{"compound": "reconstructed amorphous HfO2 with F", "system": "recoil ejection of HfF from the surface, single-trajectory MD, 17.19 eV recoil of the whole HfF group along the outward surface normal, 2 Hf-O and 3 Hf-F bonds to the surface, Hf 1.90 Å below the highest atom, 1.19 nm² cell, 0 K", "method": "r2SCAN molecular dynamics", "remark": "a learned potential made the glass", "gain in potential energy (at 168.64 fs) [eV]": 11.88, "gain in potential energy (at 215.41 fs) [eV]": 12.38}
{"compound": "Ge(100)-(2×1):Cl with one Cl per dimer Ge atom", "system": "one impact of a neutral 25 eV Ar atom, normal incidence, b = 0.71 Å and 1.29 Å to Ge atoms at 2.6 Å and 4.0 Å below the top respectively, T_s = 0 K, depth counted from the highest atom of the host, positive below", "method": "r2SCAN molecular dynamics", "remark": "one trajectory, not a mean", "gain in potential energy (at 37.6 fs) [eV]": 0.89, "gain in potential energy (at 43.7 fs) [eV]": 1.70, "gain in potential energy (at 61.6 fs) [eV]": 17.67, "gain in potential energy (at 120.4 fs) [eV]": 10.77, "gain in potential energy (at 174.4 fs) [eV]": 15.98, "gain in potential energy (at 228.4 fs) [eV]": 16.48}
{"compound": "rearranged form of amorphous Si3N4 with F and NH", "system": "one impact of a neutral 50 eV Ar atom, incident at 30° from the normal, on a line that passes 0.63 Å from N 1.0 Å below the top and 1.27 Å from H 0.8 Å below the top, slab at 0 K, depths below the host's highest atom, negative above it", "method": "r2SCAN molecular dynamics", "remark": "one trajectory, not a mean; a learned potential made the glass", "gain in potential energy (at 0.8 fs) [eV]": 0.00, "gain in potential energy (at 5 fs) [eV]": 0.07, "gain in potential energy (at 9.2 fs) [eV]": 0.30, "gain in potential energy (at 13.4 fs) [eV]": 0.89, "gain in potential energy (at 17.7 fs) [eV]": 3.31, "gain in potential energy (at 22.2 fs) [eV]": 11.50}
{"compound": "Si0.5Ge0.5(100)-(2×1):Cl surface with one Cl bonded to each dimer atom", "system": "one impact of a neutral 15 eV Ar atom, normal incidence, aimed at a point 0.1 Å from the middle of the widest gap between the top atoms, trajectory passing 1.85 Å from a Ge atom 1.2 Å below the top and 0.23 Å from a Ge atom 2.5 Å below the top, slab at 0 K, depth measured down from the host's highest atom, negative above it", "method": "r2SCAN molecular dynamics", "remark": "one trajectory, not a mean", "gain in potential energy (at 48.1 fs) [eV]": 1.01, "gain in potential energy (at 56.2 fs) [eV]": 3.33, "gain in potential energy (at 71.6 fs) [eV]": 11.19, "gain in potential energy (at 101.1 fs) [eV]": 7.47, "gain in potential energy (at 155.1 fs) [eV]": 9.79, "gain in potential energy (at 191.1 fs) [eV]": 10.03}
{"compound": "bare (010) surface of α-MoO3", "system": "recoil ejection of O from the surface, T = 0 K, cell area A = 1.29 nm², E_recoil = 10.34 eV, outward and ⊥ surface, O bound to 2 substrate Mo atoms, height −1.95 Å relative to the topmost atom, single trajectory", "method": "r2SCAN molecular dynamics", "gain in potential energy (at 4.88 fs) [eV]": 0.75, "gain in potential energy (at 10.13 fs) [eV]": 2.78, "gain in potential energy (at 15.29 fs) [eV]": 4.84, "gain in potential energy (at 22.89 fs) [eV]": 5.86, "gain in potential energy (at 32.34 fs) [eV]": 6.97, "gain in potential energy (at 44.76 fs) [eV]": 7.78}
{"compound": "initially adsorbate-free Al(111) slab with Cl added at an areal density of 10.9 nm⁻²", "system": "recoil ejection of AlCl from the surface, kick along the outward normal to the group fragment of 1 Al and 1 Cl as a whole with ligands that it shared with its neighbours, which has 7 Al-Al and 1 Cl-Al bonds to the surface and whose Al lies 5.66 Å below the highest atom, 0.83 nm² cell at 0 K, one trajectory after a recoil of 3.125 eV", "method": "r2SCAN molecular dynamics", "gain in potential energy (at 17.06 fs) [eV]": 0.44, "gain in potential energy (at 36.17 fs) [eV]": 0.89, "gain in potential energy (at 57.13 fs) [eV]": 1.17, "gain in potential energy (at 81.34 fs) [eV]": 1.37, "gain in potential energy (at 111.74 fs) [eV]": 1.63, "gain in potential energy (at 145.71 fs) [eV]": 1.81}
{"compound": "monolayer of MoS2, then modified (added O: 8.6 per nm²)", "system": "recoil ejection of SO from the surface, kick along the outward normal to the group SO as a whole, which has 2 S-O bonds to the surface and whose S lies 3.25 Å below the highest atom, 1.40 nm² cell at 0 K, one trajectory after a recoil of 3.075 eV", "method": "r2SCAN molecular dynamics", "remark": "may be off, as the trajectory didn't conserve energy well", "gain in potential energy (at 15.52 fs) [eV]": 0.53, "gain in potential energy (at 33.97 fs) [eV]": 0.86, "gain in potential energy (at 53.7 fs) [eV]": 0.99, "gain in potential energy (at 74.37 fs) [eV]": 0.99, "gain in potential energy (at 95.37 fs) [eV]": 1.11, "gain in potential energy (at 119.37 fs) [eV]": 1.32}
{"compound": "reconstructed OH-terminated amorphous Al2O3 surface after OH-to-Cl exchange at 5.4 nm⁻²", "system": "recoil ejection of AlCl2 from the surface, AlCl2 with 2 Al-O bonds to the surface given 23.68 eV of translational energy straight out along the normal, its Al starting 1.77 Å under the highest atom, single run in a 1.11 nm² cell at 0 K", "method": "r2SCAN molecular dynamics", "remark": "a learned potential made the glass", "gain in potential energy (at 7.9 fs) [eV]": 1.25, "gain in potential energy (at 15.9 fs) [eV]": 3.06, "gain in potential energy (at 24.04 fs) [eV]": 4.56, "gain in potential energy (at 32.35 fs) [eV]": 5.80, "gain in potential energy (at 40.85 fs) [eV]": 7.00, "gain in potential energy (at 51.08 fs) [eV]": 8.27}
{"compound": "initially adsorbate-free Cu(100) slab with Cl added at an areal density of 3.9 nm⁻²", "system": "recoil ejection of Cu from the surface, kick along the outward normal to Cu, 8 Cu-Cu and 1 Cu-Cl bonds to the surface, 1.69 Å below the highest atom, 1.01 nm² cell at 0 K, one trajectory at 5.417 eV recoil", "method": "r2SCAN molecular dynamics", "gain in potential energy (at 14.24 fs) [eV]": 0.51, "gain in potential energy (at 26.28 fs) [eV]": 1.21, "gain in potential energy (at 42.24 fs) [eV]": 1.69, "gain in potential energy (at 60.02 fs) [eV]": 2.50, "gain in potential energy (at 80.7 fs) [eV]": 3.43, "gain in potential energy (at 105.93 fs) [eV]": 4.16}
{"compound": "bare TiN(100)", "system": "one impact of a neutral 25 eV H atom, incident along the normal, on a line that passes 1.08 Å from N at the top and 1.12 Å from Ti 0.2 Å below the top, slab at 0 K, depths below the host's highest atom, negative above it", "method": "r2SCAN molecular dynamics", "remark": "the total energy wasn't well conserved; one trajectory, not a mean; leaves out the loss to the electrons, which may be larger", "gain in potential energy (at 0.1 fs) [eV]": -0.49, "gain in potential energy (at 1 fs) [eV]": -0.84, "gain in potential energy (at 1.9 fs) [eV]": -0.90, "gain in potential energy (at 2.8 fs) [eV]": 0.42, "gain in potential energy (at 3.8 fs) [eV]": 4.01, "gain in potential energy (at 4.8 fs) [eV]": 2.01}
{"compound": "surface obtained by adding 13.5 F atoms per nm² to pristine Si(100) with tilted dimers in p(2×2) order", "system": "one impact of a neutral 50 eV Ar atom, 0° incidence, aimed 0.1 Å from the midpoint of the widest opening between the uppermost atoms, line of flight 1.44 Å from a F atom lying 0.5 Å beneath the top and 0.89 Å from a Si atom lying 3.5 Å beneath the top, T_slab = 0 K, depths below the topmost host atom (negative above)", "method": "r2SCAN molecular dynamics", "remark": "one trajectory, not a mean", "gain in potential energy (at 0.8 fs) [eV]": -0.02, "gain in potential energy (at 5 fs) [eV]": 0.00, "gain in potential energy (at 9.2 fs) [eV]": 0.24, "gain in potential energy (at 13.4 fs) [eV]": 1.31, "gain in potential energy (at 17.7 fs) [eV]": 4.30, "gain in potential energy (at 22.2 fs) [eV]": 5.30}
{"compound": "reconstructed amorphous SiO2 with F", "system": "one impact of a neutral 5 eV Cl atom, incidence along the surface normal, impact parameter 0.56 Å with respect to F at 1.4 Å depth and 0.92 Å with respect to Si at 2.3 Å depth, surface temperature 0 K, depth counted downward from the top host atom", "method": "r2SCAN molecular dynamics", "remark": "the total energy wasn't well conserved; one trajectory, not a mean; a learned potential made the glass", "gain in potential energy (at 394.2 fs) [eV]": 1.04}
{"compound": "a-Si2N2O bearing 1.7 NH2, 3.4 OH and 3.4 NH per nm²", "system": "recoil ejection of O from the surface, T = 0 K, cell area A = 1.18 nm², E_recoil = 17.06 eV, outward and ⊥ surface, O bound to 2 substrate Si atoms, height −2.79 Å relative to the topmost atom, single trajectory", "method": "r2SCAN molecular dynamics", "remark": "a learned potential made the glass", "gain in potential energy (at 3.79 fs) [eV]": 1.02, "gain in potential energy (at 7.83 fs) [eV]": 3.98, "gain in potential energy (at 11.72 fs) [eV]": 7.37, "gain in potential energy (at 17.81 fs) [eV]": 9.31, "gain in potential energy (at 25.45 fs) [eV]": 9.63, "gain in potential energy (at 33.88 fs) [eV]": 10.54}
{"compound": "clean (110) surface of In0.5Ga0.5As", "system": "recoil ejection of In from the surface, initial kinetic energy 9.646 eV on the In atom 0.71 Å beneath the highest atom (In-As bonds to the surface: 3), velocity 50° from the outward normal at a random open azimuth, 1.46 nm² cell, 0 K, one trajectory", "method": "r2SCAN molecular dynamics", "remark": "may be off, as the trajectory didn't conserve energy well", "gain in potential energy (at 21.21 fs) [eV]": 1.03, "gain in potential energy (at 40.77 fs) [eV]": 1.93, "gain in potential energy (at 63.86 fs) [eV]": 2.39, "gain in potential energy (at 87.7 fs) [eV]": 2.62, "gain in potential energy (at 114.83 fs) [eV]": 2.79, "gain in potential energy (at 139.7 fs) [eV]": 2.89}
{"compound": "bare cubic TaN(100)", "system": "recoil ejection of Ta from the surface, T = 0 K, cell area A = 0.77 nm², E_recoil = 9.477 eV, outward and ⊥ surface, Ta bound to 5 substrate N atoms, height −0.35 Å relative to the topmost atom, single trajectory", "method": "r2SCAN molecular dynamics", "gain in potential energy (at 204.48 fs) [eV]": 8.48, "gain in potential energy (at 269.04 fs) [eV]": 8.47}